DFT results

GaN, As substitutional on N next to a B substitutional on Ga, charge state 0, Cs symmetry by r²SCAN => average B–N bond length over 3 bonds to the defect B 1.635 angstrom, net spin magnetic moment 0 μB